compound	system	method	remark	isotropic part of the ¹¹⁵In hyperfine tensor [MHz]	principal value of A(¹¹⁵In) with the smallest magnitude [MHz]	principal value of A(¹¹⁵In) with the second-largest magnitude [MHz]	A_max(¹¹⁵In) (hyperfine principal value of largest magnitude) [MHz]
amorphous InGaZnO₄	In atom (neighbours O at 2.09, 2.10, 2.14, 2.15 and 2.20 Å; nearest metal In at 3.23 Å; 2.67 Å from the defect) at interstitial H (charge 0; as H on metal; nearest metals Zn at 1.9 Å, In at 2.7 Å, Ga at 2.9 Å, Ga at 3.2 Å and In at 3.2 Å)	LAK on r²SCAN geometries	a learned potential made the glass; the structure isn't a minimum in HSE06; the isotropic part lacks core polarization; this form is never the stable one in HSE06	-72.3	-68.3	-74.2	-74.6